Compound & Symmetry & Functional & Result \\
\hline
SrRhH$_3$ & Pm$\bar{3}$m & r²SCAN & ω$_{log}$ (r2SCAN) 76.5 meV; electron–phonon coupling constant times mean square phonon energy in r2SCAN 2178 meV² \\
Sr4NiPdCu2 & P-6m2 & r²SCAN & ω$_{log}$ (r2SCAN) 10.3 meV; electron–phonon coupling constant times mean square phonon energy 29 meV² \\
YBeCl & P$\bar{3}$m1 & r²SCAN & ω$_{log}$ (r2SCAN) 21.5 meV; London magnetic penetration depth of the defect-free crystal from r2SCAN 80 nm; clean-limit coherence length (r2SCAN) 144 nm; relative spread of the superconducting gap Δ$_k$ across the Fermi surface in r2SCAN 25 %; electron–phonon coupling constant times mean square phonon energy in r2SCAN 617 meV² \\
CaBeSi & P$\bar{6}$m2 & r²SCAN & ω$_{log}$ (r2SCAN) 29.7 meV; London magnetic penetration depth of the defect-free crystal from r2SCAN 69 nm; clean-limit coherence length (r2SCAN) 1036 nm; relative spread of the superconducting gap Δ$_k$ across the Fermi surface in r2SCAN 104 %; electron–phonon coupling constant times mean square phonon energy in r2SCAN 595 meV²; superconducting thermodynamic critical field B$_c$ at T = 0 K 4 mT \\
half-Heusler MgAuSn & F$\bar{4}$3m & r²SCAN & ω$_{log}$ (r2SCAN) 12.2 meV; electron–phonon coupling constant times mean square phonon energy in r2SCAN 83 meV² \\
Ti4ON3 & R-3m & r²SCAN & ω$_{log}$ (r2SCAN) 23.6 meV; clean-limit London penetration depth 47 nm; clean-limit coherence length (r2SCAN) 25 nm; relative spread of the superconducting gap Δ$_k$ across the Fermi surface in r2SCAN 62 %; electron–phonon coupling constant times mean square phonon energy in r2SCAN 984 meV² \\
LiSn & I2$_1$3 & r²SCAN & ω$_{log}$ (r2SCAN) 10.6 meV; London magnetic penetration depth of the defect-free crystal from r2SCAN 53 nm; clean-limit coherence length (r2SCAN) 287 nm; relative spread of the superconducting gap Δ$_k$ across the Fermi surface in r2SCAN 41 %; electron–phonon coupling constant times mean square phonon energy in r2SCAN 153 meV² \\
PtCuBe & Cmcm & r²SCAN & ω$_{log}$ (r2SCAN) 17.0 meV; electron–phonon coupling constant times mean square phonon energy in r2SCAN 271 meV² \\
RaBaBi & I4/mmm & r²SCAN & ω$_{log}$ (r2SCAN) 5.6 meV; electron–phonon coupling constant times mean square phonon energy 12 meV² \\
Li2CdB2 & P-6m2 & r²SCAN & ω$_{log}$ (r2SCAN) 30.2 meV; London magnetic penetration depth of the defect-free crystal from r2SCAN 46 nm; clean-limit coherence length (r2SCAN) 252 nm; relative spread of the superconducting gap Δ$_k$ across the Fermi surface in r2SCAN 225 %; electron–phonon coupling constant times mean square phonon energy in r2SCAN 2009 meV²; superconducting thermodynamic critical field B$_c$ at T = 0 K 22 mT \\
ScTiTc$_2$ & Fm$\bar{3}$m & r²SCAN & ω$_{log}$ (r2SCAN) 16.2 meV; London magnetic penetration depth of the defect-free crystal from r2SCAN 34 nm; clean-limit coherence length (r2SCAN) 97 nm; relative spread of the superconducting gap Δ$_k$ across the Fermi surface in r2SCAN 26 %; electron–phonon coupling constant times mean square phonon energy in r2SCAN 251 meV² \\
TiNbRu$_2$ & Fm$\bar{3}$m & r²SCAN & ω$_{log}$ (r2SCAN) 16.6 meV; London magnetic penetration depth of the defect-free crystal from r2SCAN 63 nm; clean-limit coherence length (r2SCAN) 12 nm; relative spread of the superconducting gap Δ$_k$ across the Fermi surface in r2SCAN 29 %; electron–phonon coupling constant times mean square phonon energy in r2SCAN 416 meV² \\
Ba$_4$HgGa & P4/mmm & r²SCAN & ω$_{log}$ (r2SCAN) 7.3 meV; electron–phonon coupling constant times mean square phonon energy in r2SCAN 24 meV² \\
NaAu$_4$Hg & F$\bar{4}$3m & r²SCAN & ω$_{log}$ (r2SCAN) 5.0 meV; London magnetic penetration depth of the defect-free crystal from r2SCAN 56 nm; clean-limit coherence length (r2SCAN) 2029 nm; electron–phonon coupling constant times mean square phonon energy in r2SCAN 22 meV² \\
Y$_2$AlSi$_3$ & P6/mmm & r²SCAN & ω$_{log}$ (r2SCAN) 18.1 meV; London magnetic penetration depth of the defect-free crystal from r2SCAN 52 nm; clean-limit coherence length (r2SCAN) 106 nm; relative spread of the superconducting gap Δ$_k$ across the Fermi surface in r2SCAN 23 %; electron–phonon coupling constant times mean square phonon energy in r2SCAN 461 meV² \\
Nb$_4$CoSi & P4/mcc & r²SCAN & ω$_{log}$ (r2SCAN) 19.0 meV; London magnetic penetration depth of the defect-free crystal from r2SCAN 95 nm; clean-limit coherence length 27 nm; relative spread of the superconducting gap Δ$_k$ across the Fermi surface in r2SCAN 33 %; electron–phonon coupling constant times mean square phonon energy in r2SCAN 339 meV² \\